DFT results

- Zn4Al (#12): r2SCAN electronic density of states near the Fermi level (within about 0.4 eV) 0.285 states/eV per atom, Voigt–Reuss–Hill shear modulus 14.76 GPa, polycrystalline Young's modulus (Hill) 41.90 GPa, Hill-averaged Poisson ratio 0.419, polycrystalline longitudinal elastic wave velocity vl 4.039 km/s, S-wave velocity of the polycrystalline material 1.505 km/s
- Y4RuIr (#15), neutral Y vacancy (12-fold site), supercell of 24 atoms: PBEsol electronic density of states near the Fermi level (within about 0.4 eV) 0.748 states/eV per atom